crystal	symmetry	method	unscreened Drude plasma energy [eV]	minimum Drude plasma frequency over polarization directions [eV]	energy of the lowest-lying plasmon [eV]	plasmonic figure of merit −ε′/ε″ at 633 nm	solar absorptivity of the opaque material [%]	daylight transmittance of a 10 nm film [%]
LaNi3Rh2	Cmmm, orthorhombic	r2SCAN meta-GGA	4.25	4.03	9.73	0.48	33	20